Calculated properties

1. N₂ on aminated m-HfO₂(001) with 3.8 nm⁻² of bridging NH₂ and 3.8 nm⁻² of bridging OH, molecular adsorbate, areal density 0.95 nm⁻²: r2SCAN+rVV10 (remark: the surface is metastable, as it has a lower form) shortest bond from adsorbate N to surface Hf 2.71 Å, largest change in N-N bond length on adsorption 0.001 Å